The reaction Ge-Se + HF → Ge-F + H-Se of one molecule with one Ge-Se bond in GeSe$_{2}$ with an amorphous structure (at one 2.44 Å bond picked for a low transition state, with the attacked Ge bonded to 2 Se, and the leaving Se to 2 Ge at an angle of 94° to the bond) was studied in r²SCAN+rVV10 (remark: this method missed its lab check on reaction energies; a learned potential made the glass; the attacked bond doesn't fully break), where its free energy of reaction (each gas at 1 bar, 25 °C) equals 0.42 eV, its free energy of reaction (each gas at 1 bar, 400 °C) equals 0.90 eV and its free energy of reaction (each gas at 1 bar, 900 °C) equals 1.50 eV.
Within r²SCAN, an O atom (bonded to 3 In and 1 Zn at 2.10 to 2.22 Å) in a-InZnO (In:Zn = 2:1) (defect-free, quenched sample 3) (remark: such values missed their lab check; a learned potential made the glass) is found to have a quadrupole coupling C_Q of ¹⁷O of -2.35 MHz and a field-gradient asymmetry η of 0.31.
Within HSE06-D3(BJ)//r²SCAN+rVV10, the reaction O-AlMeCl* + H2 → O-AlHCl* + CH4 (co-reactant's ligand exchange; following O-H* + AlMe2Cl → O-AlMeCl* + CH4; the grafted Al is bonded to one O and one OH of the surface) on α-cristobalite SiO2(101) with 4.9 single silanols per nm² (1.63 nm² cell) (remark: r2SCAN+rVV10 missed its lab check on barriers) is found to have an activation barrier (from the adsorbed state) of 1.89 eV, a transition-state energy (relative to the separated reactants) of 1.81 eV, a reverse barrier (from the adsorbed products) of 2.18 eV and an overall barrier (largest rise from any state to a later one, desorption included) of 1.89 eV.
Within HSE06 ΔSCF on r²SCAN+rVV10 geometries, an F atom (bonded to 2 Hf of the surface; F-surface Hf 2.05 to 2.19 Å) of reacted ClF3 (split into ClF (on O) and 2 × F (on Hf)) on pristine (001) facet of m-HfO$_{2}$ (coverage 0.95 per nm²) (remark: its lab check passed, but had no case like this; the surface is metastable, as it has a lower form; other products may be lower) is found to have a core-level F 1s binding energy (from the vacuum level of the adsorbate-free surface, calibrated to one measured line) of 691.15 eV.
Within r²SCAN+rVV10, polar orthorhombic (Pca21) Hf0.5Zr0.5O2 with Sr on 3.12% of the cation sites and compensating vacancies on 1.56% of the O sites ((001) film at +2% biaxial strain, one quasi-random Zr16Hf15SrO63 cell, uniform polarization reversal through the tetragonal structure) (remark: not checked against measurements; the band's highest image may be no saddle; the tetragonal structure is no minimum here, so the path may pass by others) is found to have a switching barrier of 52.5 meV per formula unit.
Within HISS, a C dangling bond (backed by three Si, a C adatom over a second-layer C) with added NH2 near the interface of SiO2 on the polar faces of 4H-SiC (0.4 Å into the amorphous SiO2 from interface 1, the Si face, (0001), of 4H-SiC against SiO2) (remark: one site in one model; the site was built around H, so may be tight; a lower structure may be missing; the passivant also bonds to other atoms; the defect moves or rebonds away from this site; not checked against measurements) is found to have a passivation reaction energy (negative if exothermic) exchanging atoms with N2 molecules and H2 molecules (Fermi level at mid-gap of 4H-SiC) of -1.73 eV and a passivation reaction energy (negative if exothermic) from NH3, releasing 1/2 H2 (Fermi level at mid-gap of 4H-SiC) of -0.50 eV.
a short-circuited W(110)/ZrO$_{2}$(001)/W(110) capacitor with a polar Pca2_1 film (8 cation planes thick, bcc W strained to fit the film, abrupt single-domain model, polarization counted from cubic fluorite, with 1/2 H added for each outermost cation at its top interface, polarized toward the top interface) was studied in PBEsol with a finer k-mesh on r²SCAN+rVV10 geometries (remark: not checked against measurements; includes any change in the interface's reconstruction), where its energy change from the stoichiometric interface (relative to H2 at 0 K, uncorrected) equals -0.71 eV per H added.
Within r²SCAN, a Ga atom (bonded to 4 O at 1.81 to 1.95 Å) in amorphous InGaZnO_x (In/Ga/Zn molar ratio 3/1/1) (defect-free, quenched sample 6) (remark: such values missed their lab check; a learned potential made the glass) is found to have a quadrupole coupling C_Q of ⁷¹Ga of 23.2 MHz and a field-gradient asymmetry η of 0.82.
Within HSE, a N monovacancy complexed with O incorporated on the N sublattice in beta-trisilicon tetranitride (P6$_{3}$/m) (on the N site with 3 Si neighbours at a mean 1.73 Å and the N site with 3 Si neighbours at a mean 1.74 Å, net spin 1 μB at charge -1 and 0 μB at charge -2) (remark: from an extrapolated curve; such barriers missed their lab check, and real ones can be far lower) is found to have a classical capture barrier from the configuration-coordinate curves (electron capture at charge -1) of 0.22 eV and a classical capture barrier from the configuration-coordinate curves (hole capture at charge -2) of 2.39 eV.
Interstitial H complexed with a N monovacancy in c-boron nitride (charge +1, spin 1/2, about C3v symmetry, nucleus: B with 1 H at 1.22 Å and 3 N at 1.54 Å, 1.22 Å from the atom with the most spin) was studied in HSE (remark: in a test radical the isotropic part was over 25% off the all-electron value), where its isotropic ¹¹B hyperfine coupling a equals 140 MHz and its axial ¹¹B hyperfine coupling b (A∥ = a + 2b) equals 19.1 MHz.
A vacancy of Ti in anatase TiO2 (I41/amd) (net spin 2 μB at charge 0 and 1 μB at charge -1, in a metastable form at charge 0) was studied in HISS (remark: one charge is never the lowest (negative U); one vibration describes it poorly; the carrier changes its orbital on the way; the host also self-traps holes; from an extrapolated curve; such barriers missed their lab check, and real ones can be far lower), where its classical capture barrier from the configuration-coordinate curves (hole capture at charge -1) equals 0.01 eV.
Within ωB97X-D3(BJ), the ligand redistribution RuOF$_{4}$(g) + Al(C$_{2}$H$_{5}$)$_{3}$(g) → RuO(C$_{2}$H$_{5}$)F$_{3}$(g) + Al(C$_{2}$H$_{5}$)$_{2}$F(g) is found to have a reaction entropy at 298 K and 1 bar of 13.2 J/(mol K) and a zero-point contribution to the reaction enthalpy of 4.3 kJ/mol.
Within r²SCAN, an O atom (bonded to 1 Ga and 3 Zn; 3.94 Å from the defect) at interstitial H (charge +1; as a hydroxyl; nearest metals Zn at 2.2 Å, Ga at 2.5 Å, Zn at 2.5 Å, Zn at 2.9 Å and Ga at 3.0 Å) in a-GaZnO (Ga:Zn = 1:2) (remark: not checked against measurements; a learned potential made the glass; without the cell's charged background, about 0.2 eV higher per unit of positive charge; with the core hole its sign may differ) is found to have an initial-state O 1s binding-energy shift (relative to its element's mean in the defect-free film) of 0.40 eV and an initial-state O 1s binding-energy shift (relative to the same atom without the defect) of 0.17 eV.
Within r²SCAN+rVV10//rev-vdW-DF2, TaF5 adsorbed on Si-terminated TaSi2(10-12) precovered with 7.9 Cl per nm² (1.53 nm² cell) (remark: the same calculation in rev-vdW-DF2 missed its lab check on clean surfaces; the surface itself rearranges; the layer rearranges into a lower form than its reference; may include a further rebuilding of the surface) is found to have an adsorption energy (negative if bound) of -0.59 eV.
The reaction O-SnCl3* + H2O → O-SnCl2(OH)* + HCl (co-reactant's ligand exchange; following O-H* + SnCl4 → O-SnCl3* + HCl; the grafted Sn is bonded to one O and one OH of the surface) on hydroxylated wurtzite ZnO(0001) (5.6 bridging OH nm⁻²) (1.08 nm² cell) was studied in HSE06-D3(BJ)//r²SCAN+rVV10 (remark: r2SCAN+rVV10 missed its lab check on barriers; a higher saddle may lie on the way; the barrier may be largely the molecule's release from another site; the polar slab has an unscreened field; the saddle may be that of another motion), where its activation barrier (from the adsorbed state) equals 1.61 eV, its transition-state energy (relative to the separated reactants) equals 0.20 eV, its reverse barrier (from an intermediate) equals 0.13 eV and its overall barrier (largest rise from any state to a later one, desorption included) equals 2.08 eV.
N at the coincidence interface of Ir(111) with β-Si3N4(0001) (one solute atom per 1.60 nm², matched at 25:3 surface cells, rotated by 30°, Si3N4 strained by 3.2% and 3.2%) was studied in RPBE (remark: the same calculation in r2SCAN missed its lab check; an idealized interface, with no sites tried inside the Si3N4; may include a gain of the host's own; the fracture surfaces are metastable; includes a transfer of charge that parted faces wouldn't have), where its Rice-Wang change in the work of separation per solute atom (negative if embrittling) (solute on the Si3N4 fracture surface) equals 0.74 eV.
Within r²SCAN+rVV10, wurtzite-structure AlN containing 25 at.% beryllium and 25 at.% silicon relative to total cations (stress-free, one quasi-random Al24Be12Si12N48 cell, lowest unconstrained path found for polarization reversal in 48 formula units) (remark: not checked against measurements) is found to have a switching barrier of 87.3 meV per formula unit.
Si-O bond scission in SiF$_{3}$-OSn(OH)$_{3}$ (Sn silicate cluster model) by aqueous F⁻ (3 further explicit waters, etchant at 1 mol/L, associative path) was studied in ωB97M-V/C-PCM//B3LYP-D4 (remark: this method missed its lab check; includes the metal's uptake of water; the metal may hold too few waters; forms with a further bridge, which can be much lower, were left out), where its Gibbs energy of the reactant complex relative to the separated reactants (25 °C) equals -62.8 kJ/mol, its Gibbs energy of the first transition state relative to the separated reactants (Si-F forms, 25 °C) equals -50.3 kJ/mol, its Gibbs energy of the first intermediate relative to the separated reactants (adduct, 25 °C) equals -72.8 kJ/mol, its Gibbs energy of the second transition state relative to the separated reactants (2 H transfers, 25 °C) equals -42.0 kJ/mol, its Gibbs energy of the second intermediate relative to the separated reactants (adduct, 25 °C) equals -67.5 kJ/mol and its Gibbs energy of the third transition state relative to the separated reactants (Si-O forms, 25 °C) equals -50.4 kJ/mol.
interstitial oxygen in amorphous indium gallium zinc oxide (In:Ga:Zn = 2:3:1) (at a site where it rests at charge 0 as a peroxide ion, with O bonded to Ga at 1.90 Å, In at 2.16 Å, and O bonded to Ga at 1.94 Å, Zn at 2.18 Å) was studied in HSE (remark: a learned potential made the glass; not checked against measurements, and a related check on crystals missed; a single hole may be bound too weakly; one site in one model; includes a lasting rearrangement of the glass), where its effective correlation energy U equals -0.92 eV.
Within r²SCAN-D4//ωB97X-D3(BJ), the gas-phase dissociative ionization e⁻ + Nb(iPr)Cl4 → Nb(iPr)Cl3 + Cl⁺ + 2 e⁻ (remark: not checked against measurements) is found to have a thermochemical threshold energy at 0 K of 16.38 eV.
Within binary-encounter-Bethe (BEB) theory on G0W0 levels//ωB97X-D3(BJ), gaseous NEt (name: ethylnitrene) (remark: this method missed its lab check) is found to have a peak total electron-impact ionization cross section of 7.50 Å².
Within HSE06 on r²SCAN geometries, an O atom (bonded to 3 In and 1 Zn at 2.10 to 2.12 Å) in a-InZnO (In:Zn = 5:1) (defect-free, quenched sample 5) (remark: such values missed their lab check; a learned potential made the glass) is found to have a quadrupole coupling C_Q of ¹⁷O of -2.10 MHz.
Within r²SCAN+rVV10, the band of the rock of CH3 bonded to Si (the highest in wavenumber of 3 such; 3 modes per cell) at the reacting site after the step O-H* + SiMe3(NMe2) → O-SiMe3* + HNMe2 on a-InGaZnO$_{4}$ terminated by OH at an areal density of 6.9 nm⁻² (1.2 nm² cell) (remark: such values missed their lab check in r2SCAN+rVV10; one small patch, and a learned potential made the glass; the product may have lower forms) is found to have a harmonic wavenumber (intensity-weighted mean) of 848 cm-1 and a harmonic wavenumber with D in place of H of 729 cm-1.
Within PBEsol ΔSCF on HSE06 geometries, an O atom (bonded to 3 Al at 1.71 to 1.83 Å; 4.4 Å from the defect's centre; 5.0 Å into the amorphous Al2O3 from the interface at the Ga face (0001) of Al0.25Ga0.75N) at an O vacancy (charge +2; 3.6 Å into the amorphous Al2O3 from the interface at the Ga face (0001) of Al0.25Ga0.75N) in a stack of Al$_{2}$O$_{3}$-on-Al$_{0.25}$Ga$_{0.75}$N heterostructure with (0001) substrate orientation (remark: atoms' shifts narrowly missed their lab check; one small model of the interface; the glass has partly ordered; includes a wider rearrangement of the stack) is found to have a core-level O 1s binding-energy shift (relative to the mean line inside the amorphous Al2O3 without the defect) of 0.17 eV, an initial-state part of the O 1s shift (relative to the mean line inside the amorphous Al2O3 without the defect) of -0.11 eV and a final-state (screening) part of the O 1s shift (relative to the mean line inside the amorphous Al2O3 without the defect) of 0.28 eV.